Task: estimate the r²SCAN result for AlB2-type gadolinium diboride.
Answer: Gd magnetic moment 7.09 μB

Task: estimate the r2SCAN+rVV10 result for CsEu$_2$Cl$_6$ in P-31m.
Answer: Eu magnetic moment 6.45 μB

Task: estimate the r²SCAN result for CaYSc$_2$ in P4mm.
Answer: Y magnetic moment -0.44 μB

Q: What does r²SCAN give for NiRh$_5$Pt$_6$ in Immm?
A: The Ni magnetic moment is 1.09 μB.

Q: What does r²SCAN give for Ca$_2$Cu$_3$O$_4$Br$_2$ in I4/mmm?
A: The O magnetic moment is 0.08 μB.

Task: estimate the r2SCAN+rVV10 result for CrPoBr in P3m1.
Answer: Cr magnetic moment 3.27 μB and Po magnetic moment -0.27 μB

Q: What does r²SCAN give for Fe$_5$Pd$_5$Pt$_2$ in C2/m?
A: The Pt magnetic moment is 0.40 μB.

Task: estimate the r²SCAN result for KRaAmWO6 in F-43m.
Answer: Am magnetic moment 5.27 μB and W magnetic moment 0.04 μB